Computed values

[rev-vdW-DF2] bare molybdenum (110) substrate, band of the up-and-down vibration of H bonded to three Mo (mixed with the in-plane vibration of H bonded to three Mo; one mode per cell) at the reacting site after the step NH3 → NH2* + H* (NH3 dissociates at a bond to H), 1.1 nm² cell (remark: not checked against measurements; the product may have lower forms): infrared intensity (per cell, field normal to the surface) = 0.5 km/mol
[DFT-PBEsol] α-cristobalite SiO2(101) with 4.9 single silanols per nm², band of the bend of OH bonded to Hf and Si (one mode per cell) at the reacting site after the step Hf-O-H* + HfCl4 → Hf-O-HfCl3* + HCl (earlier: HfCl4 binds at O-H and loses Cl as HCl, then H2O replaces the grafted group's Cl with OH, releasing HCl (three times)), 1.6 nm² cell (remark: not checked against measurements; the product may have lower forms): infrared intensity (per cell, field normal to the surface) = 220 km/mol